Compound	Functional	Remark	Δz of Cl above the outermost atomic plane (q = 0) [Å]	QB(Cl) at q = 0 [e]	Total spin magnetization for charge state -1 [μ_B]	d(Cl–Sn) to the nearest neighbour at q = -1 [Å]	Δz of Cl above the outermost atomic plane (q = -1) [Å]	QB(Cl) at q = -1 [e]
chlorine adatom on a single layer of SnO in vacuum, with no substrate	HSE06	such sites, shapes and spins missed their lab check	1.90	-0.65	0.0	2.58	1.82	-0.75